crystal, symmetry, method, result
Ca2Ir4Ge3Si, P-4m2, r²SCAN, colour CIELAB (L*) 78; colour CIELAB (a*) 2; colour CIELAB (b*) 3; colour CIELAB (C*) 4
Fr3LiIrO4, C2/c, r²SCAN, mean Bader basin volume (Fr) 35.8 Å³; mean Bader basin volume (Li) 3.1 Å³; mean Bader basin volume (Ir) 19.7 Å³; mean Bader basin volume (O) 16.5 Å³